Computed values

Formula  Symmetry  System  Functional  Remark  Result
Al2CaSiO6  Cc, no. 9  negative charge carriers (e⁻)  HSE06 + SOC  -  maximum S²σ/τ at 300 K 2.7 ×10¹⁰ W/(m K² s); maximum S²σ/τ at 600 K 7.6 ×10¹⁰ W/(m K² s); maximum S²σ/τ at 900 K 14 ×10¹⁰ W/(m K² s)
Ta2Ca3O8  C2/c, no. 15  negative charge carriers (e⁻)  HSE06 + SOC  The electrons are so heavy that they may hop rather than move in bands, which the calculation assumes  Seebeck coefficient S at T = 900 K and doping concentration 1e+18 cm⁻³ -832 μV K⁻¹; Seebeck coefficient S at T = 900 K and doping concentration 1e+19 cm⁻³ -633 μV K⁻¹; Seebeck coefficient S at T = 900 K and doping concentration 1e+20 cm⁻³ -435 μV K⁻¹; Seebeck coefficient S at T = 900 K and doping concentration 1e+21 cm⁻³ -238 μV K⁻¹
kieserite-type MgSeO4·H2O  C2/c, no. 15  free holes  r2SCAN + SOC  -  Seebeck coefficient S at T = 600 K and doping concentration 1e+18 cm⁻³ 776 μV K⁻¹; Seebeck coefficient S at T = 600 K and doping concentration 1e+19 cm⁻³ 578 μV K⁻¹; Seebeck coefficient S at T = 600 K and doping concentration 1e+20 cm⁻³ 381 μV K⁻¹; Seebeck coefficient S at T = 600 K and doping concentration 1e+21 cm⁻³ 197 μV K⁻¹
MnB  Cmcm, no. 63  at 300 K  r2SCAN  -  median free path ℓ of the phonons that carry heat 150 nm; v_median of heat-carrying phonons 4.7 km s⁻¹; median phonon lifetime (heat-carrying modes) 29 ps
WMo  Cmmm  -  r2SCAN  -  unscreened plasma energy ħω_pl 7.9 eV; Fermi velocity v_F (rms) 0.91 ×10⁶ m/s; electronic density of states N(E_F) for both spin directions 0.46 per eV per atom; electron-phonon coupling parameter λ_ep 0.33; transport e-ph coupling strength (λ_tr) 0.32; λ_tr-weighted median phonon energy 22 meV
D022-TiGa3  I4/mmm  -  r2SCAN  -  unscreened plasma energy ħω_pl 4.8 eV; Fermi velocity v_F (rms) 0.65 ×10⁶ m/s; Allen–Dynes logarithmically averaged phonon energy 19 meV; root-mean-square phonon energy ħω_2 weighted by electron–phonon coupling 22 meV; Eliashberg function moment 2∫ω α²F(ω) dω 110 meV²; energy below which phonons contribute 50% of the EPC constant λ 19 meV
SrGa2Te4  I422  electrons  HSE06 + SOC  -  maximum S²σ/τ at 300 K 1.9 ×10¹⁰ W/(m K² s); maximum S²σ/τ at 600 K 5.2 ×10¹⁰ W/(m K² s); maximum S²σ/τ at 900 K 9.3 ×10¹⁰ W/(m K² s)
SrBiAuTe3  P21/m  -  r2SCAN+rVV10  has imaginary modes  softest phonon mode frequency (negative if unstable) -24 1/cm; highest lattice vibrational frequency 146 1/cm; maximum ω_LO(Γ) 146 1/cm
Al2SrAs2  R-3m, no. 166  -  r2SCAN+rVV10  -  vibrational free energy at 50 K 36 meV atom⁻¹; vibrational free energy at 100 K 32 meV atom⁻¹; vibrational free energy at 200 K 15 meV atom⁻¹; vibrational free energy at 298 K -12 meV atom⁻¹; vibrational free energy at 600 K -138 meV atom⁻¹; vibrational free energy at 1000 K -363 meV atom⁻¹
AlTb  Pbcm, no. 57  -  r2SCAN  without LO-TO splitting  highest phonon wavenumber at q = 0 (without LO–TO splitting) 342 1/cm
MnZnAsO6  P-31c, no. 163  at 600 K  r2SCAN+U  -  ω at 50% κ_ph accumulation (100 nm grains) 90 1/cm; ω at 90% κ_ph accumulation (100 nm grains) 327 1/cm
Ag3P11  Cm  -  r2SCAN  signs depend on the cell's orientation  Pockels coefficient r51 0.34 pm/V; Pockels coefficient r13 0.09 pm/V; Pockels coefficient r31 0.06 pm/V; Pockels coefficient r53 0.06 pm/V
Ga2MgSiN4  I-42m, no. 121  -  r2SCAN  -  theoretical min. direct gap 3.54 eV
RhP3  Im-3, no. 204  -  r2SCAN  -  first moment of the normalized phonon density of states 314 1/cm; Debye temperature from the first moment of the phonon density of states 602 K; width of the widest forbidden frequency range between phonon bands 28 1/cm; phonon zero-point energy E_ZP 58.3 meV atom⁻¹; heat capacity per unit mass at constant volume and 298 K 0.417 J/g·K
AlFeLa3S7  P6_3, no. 173  -  r2SCAN  -  rms displacement of S along c at 298 K 0.100 Å; root-mean-square displacement of sulfur perpendicular to the c axis at 298 K 0.097 Å
U3MnK2O11  R-3c, no. 167  -  r2SCAN+U  -  rms displacement of K along c at 298 K 0.115 Å; root-mean-square displacement of potassium perpendicular to the c axis at 298 K 0.117 Å; rms displacement of Mn along c at 298 K 0.082 Å; root-mean-square displacement of manganese perpendicular to the c axis at 298 K 0.090 Å; rms displacement of U along c at 298 K 0.068 Å; root-mean-square displacement of uranium perpendicular to the c axis at 298 K 0.061 Å
MnLa2BaSe5  I4/mcm, no. 140  at 600 K  r2SCAN+rVV10  -  3rd-order/2nd-order force ratio in percent for thermal displacements with classical statistics 27; percent 4-phonon contribution to τ⁻¹ of heat-carrying phonons 22; coherences' conductivity κ_C as a percentage of total lattice thermal conductivity 40
RbPtS2O8  P-1, no. 2  at 600 K  r2SCAN  -  lattice thermal conductivity along the a axis within a single 100 nm grain 1.5 W/(m·K); κ_L along b in a single 100 nm grain 0.54 W/(m·K); single-grain lattice thermal conductivity κ_l (c axis, 100 nm grain) 0.76 W/(m·K)
KTiPSe5  C2/m  -  HSE06 + SOC  -  undoped Seebeck coefficient at 900 K -127 μV K⁻¹
Ba2AuBi  Fm-3m  -  r2SCAN+rVV10  -  vibrational free energy at 50 K 8 meV atom⁻¹; vibrational free energy at 100 K -5 meV atom⁻¹; vibrational free energy at 200 K -47 meV atom⁻¹; vibrational free energy at 298 K -102 meV atom⁻¹; vibrational free energy at 600 K -314 meV atom⁻¹; vibrational free energy at 1000 K -655 meV atom⁻¹
Ag2SrSiSe4  I222, no. 23  -  r2SCAN and r2SCAN+rVV10  signs depend on the cell's orientation  Pockels coefficient r52 2.39 pm/V; Pockels coefficient r41 1.85 pm/V; Pockels coefficient r63 1.36 pm/V
NiBa2Te3O12  R-3m, no. 166  -  r2SCAN+U and HSE06  has imaginary modes  optical permittivity ε_opt 3.61; optical index n 1.90; optical birefringence 0.011; normal-incidence reflectivity from ε_∞ 0.096; electronic polarizability α_e 28.8 Å³ per formula unit; maximum polar-mode LO frequency ω_LO 807 1/cm
pyrite-type PtAs2  -  -  r2SCAN + SOC  The undoped crystal's own electrons and holes change the coefficient by 10 μV/K or more up to 10¹⁹ per cm³ at 600 K and up to 10¹⁹ at 900 K, and the second set's often at heavier doping and lower temperature too. Those values hang on the gap, and on giving electrons and holes the same relaxation time. r2SCAN usually makes a gap too narrow. HSE06 gives these bands a gap of 0.64 eV  n_i at 300 K 8.7e+15 cm^-3; n_i at 600 K 1.1e+18 cm^-3; n_i at 900 K 8.2e+18 cm^-3
LaYAs2O8  I-4, no. 82  at 600 K  r2SCAN  -  phononic part of the thermal conductivity 3.2 W/(m·K); κ_L (isotopically pure) 3.2 W/(m·K); lattice thermal conductivity at a grain size of 100 nm 2.7 W/(m·K); lattice thermal diffusivity (D_lat) 1.1 mm²/s; C_V/V 3.02 MJ/(m³ K); heat-capacity-weighted mean anharmonic linewidth relative to frequency (%) 2.8
KMn(CN)3  P21/c  -  r2SCAN  without LO-TO splitting  highest phonon wavenumber at q = 0 (without LO–TO splitting) 2106 1/cm
GaPO4  C222_1, no. 20  -  r2SCAN  -  heat capacity per unit mass at constant volume and 298 K 0.579 J/g·K
ZnCa2P2  P6_3/mmc, no. 194  -  r2SCAN  has imaginary modes; without LO-TO splitting  highest phonon wavenumber at q = 0 (without LO–TO splitting) 328 1/cm
CrSe2  P-3m1, no. 164  -  r2SCAN+rVV10  -  rms displacement of Cr along c at 298 K 0.108 Å; root-mean-square displacement of chromium perpendicular to the c axis at 298 K 0.117 Å; rms displacement of Se along c at 298 K 0.118 Å; root-mean-square displacement of selenium perpendicular to the c axis at 298 K 0.098 Å
ZrIn3F7  P1, no. 1  -  r2SCAN+rVV10  without LO-TO splitting  highest phonon wavenumber at q = 0 (without LO–TO splitting) 565 1/cm
Bi3O2S3  I4/mmm, no. 139  negative charge carriers (e⁻)  HSE06 + SOC  -  Seebeck coefficient S at T = 300 K and doping concentration 1e+18 cm⁻³ -428 μV K⁻¹; Seebeck coefficient S at T = 300 K and doping concentration 1e+19 cm⁻³ -231 μV K⁻¹; Seebeck coefficient S at T = 300 K and doping concentration 1e+20 cm⁻³ -62 μV K⁻¹
CaYCuTe2S  Cmcm  -  r2SCAN  -  optical permittivity ε_opt 8.56; ionic permittivity 9.40; optical index n 2.93; optical birefringence 0.090; normal-incidence reflectivity from ε_∞ 0.241; electronic polarizability α_e 25.9 Å³ per formula unit
PdAg2Cl4  Cmce, no. 64  negative charge carriers (e⁻)  r2SCAN + SOC  The undoped crystal's own electrons and holes change the coefficient by 10 μV/K or more up to 10¹⁹ per cm³ at 900 K, and the second set's often at heavier doping and lower temperature too. Those values, of which some even have their sign reversed, hang on the gap, and on giving electrons and holes the same relaxation time. r2SCAN usually makes a gap too narrow. HSE06 gives these bands a gap of 2.32 eV  Seebeck coefficient S at T = 900 K and doping concentration 1e+18 cm⁻³ 299 μV K⁻¹; Seebeck coefficient S at T = 900 K and doping concentration 1e+19 cm⁻³ -529 μV K⁻¹; Seebeck coefficient S at T = 900 K and doping concentration 1e+20 cm⁻³ -387 μV K⁻¹; Seebeck coefficient S at T = 900 K and doping concentration 1e+21 cm⁻³ -186 μV K⁻¹